DFT results

Task: estimate the HSE06 hybrid DFT result for Pd3Au4Cu(010) [C2/m, #12] (6.0 Å slab) (remark: doubtful: it includes the strain energy of another functional's geometry).
Answer: surface energy 1.25 J/m2

Task: estimate the M08-HX result for the point defect Va_O[0] (site 3 of 5) in Cd5B3O9Cl [Cm, #8] (supercell of 36 atoms).
Answer: calculated widest gap near the Fermi level 4.755 eV and calculated gap between filled and empty levels 4.755 eV

Q: What does DFT (PBEsol) give for the point defect Si_C in Hf2Ti2CN3 [P4/mmm, #123] (1 in every 4 substituted)?
A: The density of states within about 0.4 eV of the Fermi level is 0.373 states/eV per atom.

Q: What does r2SCAN meta-GGA give for SrYAuSe3(010) [P21/m, #11] (4.1 Å slab)?
A: The surface energy is 0.55 J/m2.

Q: What does HSE06 hybrid DFT give for the point defect Co_Pt in FePtSb6 [C2/m, #12] (1 in every 4 substituted) (remark: doubtful: the run may have ended in a false, metastable or unconverged electronic or spin state)?
A: The calculated widest gap near the Fermi level is 0.522 eV, the calculated gap between filled and empty levels is 0.522 eV, the net spin moment of the cell is 1 μB and the largest spin moment on one atom is 1.007 μB.

Q: What does r2SCAN meta-GGA give for Zn substituting for As in Mn4AlC2As [P-6m2] (1 in 4)?
A: The density of states within about 0.4 eV of the Fermi level is 0.470 states/eV per atom, the spin polarisation near the Fermi level is -35.44 % and the largest spin moment on one atom is 2.715 μB.

Q: What does r2SCAN meta-GGA give for MgCu2SiS2Se2(110) [Fmm2, #42] (5.5 Å slab)?
A: The calculated band gap is 1.94 eV.

Task: estimate the DFT (PBEsol) result for VTi3C3N [R3m].
Answer: density of states within about 0.2 eV of the Fermi level 0.334 states/eV per atom, shear modulus (Hill average) 211.2 GPa, Young's modulus (Hill average) 510.0 GPa, elastic constant C11 564.0 GPa, elastic constant C12 138.1 GPa and elastic constant C13 167.7 GPa

Task: estimate the HSE06 hybrid DFT result for the (11-20) surface of Hf2PtNiSi2 [R3m] (4.2 Å film) (remark: doubtful: it includes the strain energy of another functional's geometry).
Answer: surface energy 2.22 J/m2

Q: What does DFT (PBEsol) give for the point defect Va_Ca[0] in CaIrPtSi2 [P4/nmm, #129] (30-atom cell, chemical potentials of the pure elements)?
A: The formation energy is 3.71 eV.

Task: estimate the r2SCAN+D3(BJ) result for Ba2Pt3(110) [Cmce, #64] (7.3 Å slab).
Answer: work function 2.88 eV

Q: What does DFT (PBEsol) give for ordered Cd0.2Mg0.8O [I-4, #82]?
A: The electron effective mass is 0.31 m_e.